Task: estimate the DFT-PBE result for Hf$_{2}$NiSi$_{4}$Ti (Pm).
Answer: a 5.095 Å, b 3.789 Å, lattice constant c 6.493 Å, crystallographic density D$_{x}$ 7.752 g/cc, avg. NN distance r$_{NN}$ 2.477 Å and lattice angle β of the conventional cell 100.3 deg